1. Hg$_2$SSe in No. 160: PBE+D3 (remark: doubtful) shear modulus (VRH average) 7.91 GPa, E$_{VRH}$ 22.67 GPa, c$_{11}$ 72.35 GPa, c$_{33}$ 82.27 GPa, c$_{44}$ 6.67 GPa, transverse acoustic velocity v$_T$ in polycrystalline form 1.016 km s⁻¹
2. Ge$_3$Sn$_3$N$_8$ in No. 174: DFT-PBE shear modulus (VRH average) 51.84 GPa, E$_{VRH}$ 132.9 GPa, c$_{11}$ 162.8 GPa, c$_{12}$ 81.15 GPa, c$_{13}$ 40.73 GPa
3. LaNbO$_4$ in No. 13, keeping the YNbO$_4$ lattice: MACE-MPA-0 (machine-learned potential) shear modulus (VRH average) 64.90 GPa, E$_{VRH}$ 176.0 GPa, ν$_{VRH}$ 0.356, speed of sound (longitudinal, polycrystalline) 6.723 km s⁻¹, transverse acoustic velocity v$_T$ in polycrystalline form 3.177 km s⁻¹, θ$_D$ from elastic constants 455.8 K
4. Co$_2$AgCu$_2$ in No. 166: MACE-MPA-0 (machine-learned potential) shear modulus (VRH average) 47.88 GPa, E$_{VRH}$ 127.9 GPa, c$_{11}$ 226.5 GPa, c$_{12}$ 105.9 GPa, c$_{13}$ 74.14 GPa, c$_{33}$ 209.5 GPa